{"formula": "H2SO4-aided aqueous reaction of water with the SiO2 model cluster Si(OH)2F-OSi(OH)3 that breaks the Si–O bond", "case": "3 extra explicit H2O, [preassociated etchant] = 1 M, associative mechanism", "xc": "LC-ωPBE-D3(BJ)/SMD//B3LYP-D4", "remark": "this method missed its lab check", "effective activation Gibbs energy at 25 °C (maximum rise above the lowest preceding minimum, reactants included) [kJ/mol]": 59.5, "lg(k/s⁻¹) per bond from Eyring theory at 25 °C and c(preassociated etchant) = 1 mol/L": 2.4}
{"formula": "amorphous In-Ga-Zn oxide (In:Ga:Zn = 1:3:2)", "case": "O atom (bonded to 2 Ga and 1 Zn; 3.11 Å from the defect) at interstitial H (charge -1; as a hydroxyl; nearest metals Ga at 2.5 Å, Zn at 2.5 Å, Ga at 2.6 Å, In at 3.0 Å and Zn at 3.4 Å)", "xc": "LAK on r²SCAN geometries", "remark": "such values missed their lab check; a learned potential made the glass; metals trap two of the electrons, and in HSE06 such forms are almost never as stable as charge +1", "nuclear quadrupole coupling constant C_Q of ¹⁷O [MHz]": 4.72}
{"formula": "initially bare CoSi2(111), ending in a Si-Co-Si trilayer, after adsorbing 12.8 F per nm²", "case": "A = 1.10 nm² per surface cell", "xc": "r²SCAN+rVV10", "remark": "a rebuilt layer, which a real surface needn't reach; from a provisional projection", "⟨ICOHP⟩ of intact Si–Co back bonds, before modification, surface Si sites taking up 1 added F [eV]": -2.43, "ICOHP_avg,after of retained Si–Co back bonds for surface Si coordinated by 1 added F [eV]": -2.09}
{"formula": "non-crystalline Al2O3", "case": "reaction Al-O + NH3 → Al-NH2 + H-O of one molecule with one Al-O bond, FS of the reaction at a single 1.83 Å bond chosen for low E_TS, 5 O around the attacked Al and 3 Al around the leaving O, its other bonds at 118° and 148° to this one", "xc": "r²SCAN+rVV10", "remark": "a learned potential made the glass; other bonds change too", "net charge on the attacked Al by Bader partitioning [e]": 2.48, "AIM charge on the departing oxygen atom [e]": -1.49, "AIM charge on the nitrogen atom from the reactant molecule [e]": -1.67, "QTAIM charge of the transferred H atom [e]": 0.61}
{"formula": "pristine Ru(0001)", "case": "reaction AlH3(NMe3) → AlH2(NMe3)* + H* (AlH3(NMe3) = trihydrido(trimethylamine)aluminium), slab cell with a surface area of 1.01 nm²", "xc": "r²SCAN+rVV10", "remark": "not checked against measurements", "ΔE_r for forming the adsorbed products from the non-interacting reactants [eV]": -4.67}
{"formula": "HfO2 (monoclinic, (001) orientation) on SiO2 (amorphous)", "case": "O vacancy with added 2 H (charge +2; 0.1 Å into the monoclinic HfO2 from the interface; nearest its centre are O at 1.6 Å, H at 1.6 Å and Hf at 1.8 Å) in a stack", "xc": "PBEsol on HSE06 geometries", "remark": "atoms' shifts narrowly missed their lab check; one small model of the interface", "initial-state shift in the 1s binding energy of one oxygen atom caused by the defect centered 2.7 Å away [eV]": 1.11, "initial-state shift in the 1s binding energy of one oxygen atom caused by the defect centered 2.9 Å away [eV]": 2.03, "initial-state shift in the 1s binding energy of one oxygen atom caused by the defect centered 3.0 Å away [eV]": 0.80, "initial-state shift in the 1s binding energy of one oxygen atom caused by the defect centered 3.4 Å away [eV]": 0.79, "initial-state shift in the 1s binding energy of one oxygen atom caused by the defect centered 3.5 Å away [eV]": 0.73, "initial-state shift in the 4f binding energy of one hafnium atom caused by the defect centered 3.6 Å away [eV]": 0.72}
{"formula": "amorphous Si3N4 with 4.3 NH2 and 4.3 NH per nm²", "case": "reaction CF3COOH → O2CCF3* + H* (opening one of the surface's Si-N bonds), 1.16 nm² cell, gas at 10 Pa", "xc": "transition-state theory on r²SCAN+rVV10", "remark": "this method missed its lab check on sticking probabilities; its edge-sharing tetrahedra may be unusually reactive; one patch of a glass that a learned potential made; the product can fall back, so it assumes a further step that takes 1 s; the slab has a lower form; with estimated vibrations", "log10 of the net turnover frequency in s⁻¹ at 150 °C, neglecting competing reactions": 3.7, "log10 of the net turnover frequency in s⁻¹ at 250 °C, neglecting competing reactions": 0.5, "log10 of the net turnover frequency in s⁻¹ at 350 °C, neglecting competing reactions": -1.8, "log10 of the net turnover frequency in s⁻¹ at 450 °C, neglecting competing reactions": -3.4}
{"formula": "amorphous SiC:H with a hydrogen content of 42 at.% (simulation cell Si40C44H60)", "case": "reaction Si-C + H2 → Si-H + H-C of one molecule with one Si-C bond, one representative site: d(Si–C) = 1.89 Å, attacked Si neighbors 4 C, leaving C neighbors 2 H + 2 Si, ∠Si–C–X = 105°, 107°, 115° from this bond", "xc": "PBE0-D3(BJ) on r²SCAN+rVV10 geometries", "remark": "the glass is a bond-switching model; the highest of 2 saddles", "calculated Γ-point band gap of the cell at the transition state [eV]": 4.19}
{"formula": "the gas-phase dissociative electron attachment e⁻ + Ge(SiH3)4 → Ge(SiH3)3 + SiH3⁻", "xc": "CCSD(T)//ωB97X-D3(BJ)", "remark": "not checked against measurements", "thermodynamic threshold (T = 0 K) [eV]": 1.62}
{"formula": "Al3Sc", "sg": "Pm-3m", "case": "O migration by the interstitial mechanism, under 1 bar of O2, as if the solution stayed dilute and no compound formed", "xc": "r²SCAN+rVV10 + harmonic transition-state theory on rescaled r²SCAN geometries and vibrations", "remark": "not checked against measurements; beyond the dilute limit, so only a formal value", "base-10 logarithm of the permeability in atoms per meter per second at 100 °C": 52.8, "base-10 logarithm of the permeability in atoms per meter per second at 400 °C": 37.4, "base-10 logarithm of the permeability in atoms per meter per second at 800 °C": 30.2}
{"formula": "hexagonal La2O3", "sg": "P-3m1", "case": "interstitial O, charge -2", "xc": "r2SCAN meta-GGA", "remark": "such values missed their lab check", "initial-state ΔBE(O 1s) vs. defect-free crystal (single atom at r = 0.0 Å from defect center) [eV]": -1.23, "O 1s binding-energy shift from the defect-free crystal in the initial-state approximation (average of 6 atoms 2.6 Å from the defect center) [eV]": -0.23, "O 1s binding-energy shift from the defect-free crystal in the initial-state approximation (average of 2 atoms 3.1 Å from the defect center) [eV]": -0.10, "O 1s binding-energy shift from the defect-free crystal in the initial-state approximation (average of 2 atoms 4.6 Å from the defect center) [eV]": -0.23}
{"formula": "diamond cubic Si", "sg": "Fd-3m", "case": "Al on Si's site next to interstitial Fe, in its lowest form at each charge", "xc": "DD-r²SCAN", "charge-state +1 relaxation volume, Fermi level pinned to the valence band edge [Å^3]": 10.1, "charge-state +1 relaxation volume, Fermi level pinned to the conduction band edge [Å^3]": 7.4, "(dE_f/dε_∥)_min over orientations, (001) biaxial strain, tension positive, q = +1, E_F = E_VBM [meV/%]": -81, "maximum dE_f/dε over defect orientations for biaxial tensile strain in the (001) plane, q = +1, E_F at the VBM [meV/%]": -76, "strain derivative of the defect formation energy for uniaxial stress along [110] (tensile strain positive), charge state +1, E_F at the VBM, minimum over defect orientations [meV/%]": -55, "formation energy change per unit tensile strain under [110] uniaxial stress, highest value over orientations, q = +1, E_F at the valence band maximum [meV/%]": -16}
{"formula": "CH3N(C)CH/Rh(111)", "xc": "rev-vdW-DF2", "remark": "this method missed its lab check", "E_form (ref. CH4(g), NH3(g), H2(g)) [eV]": 3.49}
{"formula": "gaseous SbI3", "case": "name: antimony triiodide", "xc": "ωB97M-V//ωB97X-D3(BJ)", "I 5p character of the orbital vacated on vertical ionization [%]": 68, "Sb 5p character of the orbital vacated on vertical ionization [%]": 20, "Sb 5s character of the orbital vacated on vertical ionization [%]": 11, "r_rms (ionized orbital, vertical ionization) [Å]": 2.6}
{"formula": "SiO2 on Si(110) (model 2)", "case": "O atom (bonded to 2 Si at 1.61 Å with an angle of 123°; 3.5 Å from the defect's centre; 0.4 Å into the amorphous SiO2 from the interface) at a Si dangling bond (backed by three Si, a centre of the Pb family) (charge +1; 2.6 Å into the Si from the interface) in a stack", "xc": "HSE06 hybrid DFT", "remark": "one small model of the interface", "IAO-derived net atomic charge q(O) in the ground state [e]": -0.90}
{"formula": "amorphous In-Ga-Zn oxide (In:Ga:Zn = 2:3:1)", "case": "In atom (bonded to 5 O; 2.82 Å from the defect) at interstitial H (charge +1; as a hydroxyl; nearest metals Ga at 2.4 Å, Zn at 2.8 Å, In at 2.8 Å, In at 3.4 Å and In at 3.5 Å)", "xc": "r2SCAN meta-GGA", "remark": "such values missed their lab check, which had only other elements; a learned potential made the glass", "nuclear quadrupole interaction constant C_Q(¹¹⁵In) [MHz]": 175, "EFG asymmetry parameter η": 0.35}
{"formula": "gas-phase reaction BH2(OEt) → BH3 + MeCHO", "xc": "transition-state theory on r²SCAN-D4//PBE0-D3(BJ)", "remark": "not checked against measurements; the saddle lies below the separated products", "log10[k∞(200 °C)/s⁻¹]": -7.8, "log10[k∞(300 °C)/s⁻¹]": -4.0, "log10[k∞(400 °C)/s⁻¹]": -1.4}
{"formula": "Mg adatom on a free-standing InSe monolayer containing a single top-layer Se vacancy", "xc": "RPBE on r²SCAN+rVV10 geometries", "remark": "not checked against measurements; leaving the opening costs more; a lower state that displaces an atom of the sheet isn't counted", "E_b for penetration through the sheet, from the most stable site [eV]": 1.08}
{"formula": "epsilon-TiH2", "sg": "I4/mmm", "xc": "rev-vdW-DF2", "remark": "not checked against measurements", "Δ_fG at T = 200 °C, harmonic, referenced to Ti(s) + H2(g) at p(H2) = 1 bar [eV/atom]": -0.264, "Δ_fG at T = 300 °C, harmonic, referenced to Ti(s) + H2(g) at p(H2) = 1 bar [eV/atom]": -0.214, "Δ_fG at T = 400 °C, harmonic, referenced to Ti(s) + H2(g) at p(H2) = 1 bar [eV/atom]": -0.164}
{"formula": "reaction Cu(cyclo[CCHCHCHCH])* → Cu* + cyclo[CCHCHCHCH]* on Al-terminated θ-CuAl2(001)", "xc": "rev-vdW-DF2", "remark": "this method missed its lab check; the saddle has no imaginary mode on a rigid slab; the surface itself rearranges", "forward barrier E_a,fwd, referenced to the adsorbed reactant [eV]": 0.16}
{"formula": "amorphous In-Ga-Zn oxide (In:Ga:Zn = 2:2:1)", "case": "O atom (bonded to 3 In; 3.27 Å from the defect) at interstitial H (charge -1; as a hydroxyl; nearest metals Zn at 2.4 Å, In at 2.7 Å, In at 2.8 Å, Ga at 2.9 Å and In at 3.1 Å)", "xc": "r2SCAN meta-GGA", "remark": "not checked against measurements; a learned potential made the glass; metals trap two of the electrons, and in HSE06 such forms are almost never as stable as charge +1; without the cell's charged background, about 0.2 eV higher per unit of positive charge; with the core hole its sign may differ", "ΔE_B(O 1s, initial state) with respect to the pristine-film O average [eV]": -0.29, "O 1s binding energy shift in the initial-state approximation, relative to the same atom without the defect [eV]": -0.18}
{"formula": "process e⁻ + Ta(NH2)4 → Ta(NH2)3⁻ + NH2 (DEA, gas phase)", "xc": "r²SCAN-D4//ωB97X-D3(BJ)", "remark": "not checked against measurements", "thermodynamic threshold (T = 0 K) [eV]": 3.89}
{"formula": "amorphous mixed oxide of indium, gallium and zinc in the atomic proportions 1:4:1", "case": "O atom (bonded to 1 In, 1 Ga and 1 Zn; 2.76 Å from the defect) at an O vacancy holding one H (charge +1; as H on metal; the missing O was bonded to 3 Ga; nearest metals Ga at 1.8 Å, Ga at 2.0 Å, Ga at 2.1 Å, Ga at 2.8 Å and Ga at 3.4 Å)", "xc": "r2SCAN meta-GGA", "remark": "not checked against measurements; a learned potential made the glass; without the cell's charged background, about 0.2 eV higher per unit of positive charge; with the core hole its sign may differ", "ΔE_B(O 1s, initial state) with respect to the pristine-film O average [eV]": -0.51, "O 1s binding energy shift in the initial-state approximation, relative to the same atom without the defect [eV]": -0.05}
{"formula": "the gas-phase dissociative ionization e⁻ + GaMe2(NMe2) → GaMe2 + NMe2⁺ + 2 e⁻", "xc": "CCSD(T)//ωB97X-D3(BJ)", "remark": "not checked against measurements; a ground state's spin is unsure; the ion is taken intact, though it has a lower isomer", "thermodynamic threshold (T = 0 K) [eV]": 12.51}
{"formula": "perovskite-phase SrTiO3 with Zr occupying 1 of the Ti sites in 4 formula units", "case": "film orientation: (001), biaxial strain: -1%, SG: P1", "xc": "r²SCAN+rVV10", "remark": "not checked against measurements; for one orientation of the dopants", "strain energy referenced to the fully relaxed, stress-free cell [meV per formula unit]": 1.4, "mean of the two in-plane principal stresses (tension taken as positive) [GPa]": -1.0}
{"formula": "Cu3Al", "sg": "Pmmn", "case": "Cu on Al's site paired with one Al vacancy, with the a axis shorter than b", "xc": "r²SCAN + transition-state theory with r²SCAN vibrations", "remark": "this method missed its lab check on diffusion in compounds; its lowest form is Cu vacancy plus 2 × Cu on Al's site", "log10 D_d ∥ b (defect diffusivity in cm²/s, T = 300 °C)": -11.4}
{"formula": "α-cristobalite SiO2(101) surface with 4.9 single silanol groups per nm²", "case": "N atom (in C12H31MoN4; bonded to 2 C and Mo; N-C 1.45 to 1.46 Å, N-Mo 1.96 Å) of the adsorbed product of the step O-H* + Mo(NtBu)2(NMe2)2 → O-Mo(NtBu)(NHtBu)(NMe2)2*, surface concentration Γ = 0.61 nm⁻²", "xc": "r²SCAN ΔSCF on r²SCAN+rVV10 geometries", "remark": "not checked against measurements; the product may have lower forms", "core-level N 1s binding-energy shift (relative to N bonded to 2 C and Mo in gaseous Mo(NtBu)2(NMe2)2) [eV]": 0.68, "initial-state part of the N 1s shift (relative to N bonded to 2 C and Mo in gaseous Mo(NtBu)2(NMe2)2) [eV]": 1.44, "final-state (screening) part of the N 1s shift (relative to N bonded to 2 C and Mo in gaseous Mo(NtBu)2(NMe2)2) [eV]": -0.76}
{"formula": "gaseous SeO2Cl⁺", "case": "singlet, rearranged, cation of: chlorodioxoselenium", "xc": "ωB97X-D3(BJ)", "ZPE correction [eV]": 0.204}
{"formula": "gas-phase dissociative electron attachment e⁻ + AlMe2(OCH2CF3) → AlMe2⁻ + OCH2CF3", "xc": "PBE0-D3(BJ)//ωB97X-D3(BJ)", "remark": "not checked against measurements", "thermodynamic threshold (T = 0 K) [eV]": 4.13}
{"formula": "a free-standing (01-12) film of 8 cation layers cut from α (corundum, R-3c) Ga2O3", "case": "indexed on a 5.0 × 5.0 × 13.4 Å cell, bare", "xc": "r²SCAN+rVV10", "remark": "not checked against measurements", "γ_surf (mean of both faces) [J/m2]": 1.8, "energy relative to the bulk β (C2/m) phase [meV per cation]": 368.2, "energy of the crystal that it was cut from relative to the bulk β (C2/m) phase [meV per cation]": -1.3, "magnitude of the vacuum-level offset between the two faces [eV]": 0.00}
{"formula": "amorphous Ni60Nb40 with one added Ru atom", "case": "initially placed in the largest voids and relaxed, averaged over sites", "xc": "r2SCAN meta-GGA", "remark": "a learned potential made the glass", "atoms-in-molecules (AIM) charge on Ru in its relaxed site [e]": -0.87, "Bader volume of Ru at its equilibrium site [Å^3]": 17.0, "atomic magnetic moment of Ru at a local energy minimum [μ_B]": 0.0, "d_NN of Ru at its relaxed site [Å]": 2.44}
{"formula": "GeSi3", "sg": "P-4m2, no. 115", "case": "yttrium atom occupying a silicon lattice site, ordered alloy, Wyckoff 2g, site coordination 2 Si + 2 Ge, d_avg = 2.38 Å", "xc": "HSE06 hybrid DFT", "nearest-neighbour Y–Ge distance, charge state +1 [Å]": 2.70, "Δr(Y) from the lattice site, q = +1 [Å]": 0.93, "nearest-neighbour Y–Si distance, charge state -1 [Å]": 2.79, "Δr(Y) from the lattice site, q = -1 [Å]": 0.95}